Simulation summary

Al6N5P (P3m1, #156), (0001) in-plane biaxial strain of -2%
functional: DFT (PBEsol)
remark: doubtful
energy relative to the unstrained structure: 8.923 meV/atom